DFT results

GGA-PBE run on Al5PdGd3 in P-62m finished: net moment = 0.8 μB/atom
PBE+U run on Mn2F5 in C2/c finished: net moment = 1.3 μB/atom
GGA-PBE run on AlPbCsO4 in I-4 finished: net moment = 0.0 μB/atom
r2SCAN+rVV10 run on KPdO5N in P3 finished: net moment = 0.0 μB/atom
r²SCAN run on Ag4Mn2La13 in Immm finished: net moment = 0.0 μB/atom
r2SCAN+U run on FeCa2O4 in Pnma finished: net moment = 0.6 μB/atom
r2SCAN+U run on Ni4KO8 in P2/m finished: net moment = 0.1 μB/atom
r²SCAN run on RuI2F2 in Cmmm finished: net moment = 0.0 μB/atom
r²SCAN run on BeYO2F in Cmcm finished: net moment = 0.0 μB/atom
GGA-PBE run on Ni2Co2EuB4 in P-4 finished: net moment = 0.0 μB/atom
GGA-PBE run on cubic elpasolite CrKCs2F6 finished: net moment = 0.3 μB/atom
r2SCAN+rVV10 run on ThSnPo in P4/nmm finished: net moment = 0.0 μB/atom